1. single Ru adatom on the Ru_0.75Zn_0.25 surface alloy on Ru(0001) (alloyed in the top layer only): transition-state theory on RPBE with PBEsol's prefactor (remark: not checked against measurements; the added element's arrangement is assumed) rate per path of hopping in the easiest direction (25 °C) 3.9e-10 s⁻¹, rate per path of hopping in the easiest direction (100 °C) 1e-05 s⁻¹, rate per path of hopping in the easiest direction (250 °C) 1.1 s⁻¹, rate per path of hopping in the easiest direction (400 °C) 660 s⁻¹
2. single Mo adatom on the Ta(110) surface alloy with 25 at.% Ga in the outermost layer: transition-state theory on RPBE with r2SCAN+rVV10's prefactor (remark: not checked against measurements; the added element's arrangement is assumed) rate per path of hopping in the easiest direction (25 °C) 5e-10 s⁻¹, rate per path of hopping in the easiest direction (100 °C) 1.3e-05 s⁻¹, rate per path of hopping in the easiest direction (250 °C) 1.5 s⁻¹, rate per path of hopping in the easiest direction (400 °C) 930 s⁻¹